{"compound": "amorphous SiO2/GaSb stack", "method": "dielectric-dependent PBE0", "remark": "a learned potential made the glass; this method failed its lab check", "calculated insulator gap [eV]": 9.830}
{"compound": "amorphous B0.8Ti0.2O1.16N0.29/GaN stack", "method": "dielectric-dependent PBE0", "remark": "a learned potential made the glass", "calculated insulator gap [eV]": 5.921}
{"compound": "amorphous TbO0.91N0.39/GaAs stack", "method": "dielectric-dependent PBE0", "remark": "a learned potential made the glass; this method failed its lab check; 4f levels left out", "calculated insulator gap [eV]": 3.197}
{"compound": "amorphous Si0.7Mg0.3O1.7 on 4H-SiC", "method": "dielectric-dependent PBE0", "remark": "a learned potential made the glass", "calculated insulator gap [eV]": 8.444}
{"compound": "amorphous Sr0.8Mg0.2O1 on GaN", "method": "dielectric-dependent PBE0", "remark": "a learned potential made the glass", "calculated insulator gap [eV]": 4.582}
{"compound": "amorphous Ta0.9Si0.1O1.78N0.45/GaN stack", "method": "dielectric-dependent PBE0", "remark": "a learned potential made the glass", "calculated insulator gap [eV]": 4.243}
{"compound": "amorphous Si0.7Al0.3O1.85/MoS2 monolayer stack", "method": "dielectric-dependent PBE0", "remark": "a learned potential made the glass; this method failed its lab check", "calculated insulator gap [eV]": 8.938}
{"compound": "amorphous Al0.7Sm0.3O1.5 on GaN", "method": "dielectric-dependent PBE0", "remark": "a learned potential made the glass; 4f levels left out", "calculated insulator gap [eV]": 6.583}
{"compound": "amorphous ErScO3/GaN stack", "method": "dielectric-dependent PBE0", "remark": "a learned potential made the glass; 4f levels left out", "calculated insulator gap [eV]": 5.668}
{"compound": "amorphous La0.6Hf0.4O1.7/InAlAs2 stack", "method": "dielectric-dependent PBE0", "remark": "a learned potential made the glass; this method failed its lab check", "calculated insulator gap [eV]": 5.669}
{"compound": "amorphous Sc0.9Ta0.1O1.37N0.15/WSe2 monolayer stack", "method": "dielectric-dependent PBE0", "remark": "a learned potential made the glass; this method failed its lab check", "calculated insulator gap [eV]": 4.843}
{"compound": "amorphous Ti0.7Hf0.3O2/GaN stack", "method": "dielectric-dependent PBE0", "remark": "a learned potential made the glass", "calculated insulator gap [eV]": 4.916}
{"compound": "amorphous Zr0.9Er0.1O1.95 on 4H-SiC", "method": "dielectric-dependent PBE0", "remark": "a learned potential made the glass; 4f levels left out", "calculated insulator gap [eV]": 5.545}
{"compound": "amorphous Al0.6Ga0.4O1.5 on 4H-SiC", "method": "dielectric-dependent PBE0", "remark": "a learned potential made the glass", "calculated insulator gap [eV]": 6.086}
{"compound": "amorphous La0.6Ta0.4O1.16N0.5 on 4H-SiC", "method": "dielectric-dependent PBE0", "remark": "a learned potential made the glass", "calculated insulator gap [eV]": 4.134}
{"compound": "amorphous Mg0.9Ge0.1O1.1/InGaAs2 stack", "method": "dielectric-dependent PBE0", "remark": "a learned potential made the glass; this method failed its lab check", "calculated insulator gap [eV]": 5.742}